Computed values

According to PET-OMAD-S+D3(BJ) (machine-learned potential), BiSbS2Te [#8] (remark: doubtful: the cell and its end members may not have kept one structure) has a mixing enthalpy with respect to R3m Bi2S2Te and R3m Sb2S2Te of -1.433 meV/atom.
At the GAM level, BiSb3S4Te2 [#8] (remark: doubtful: it includes the strain energy of another functional's geometry) shows a mixing enthalpy with respect to R3m Bi2S2Te and R3m Sb2S2Te of -16.44 meV/atom.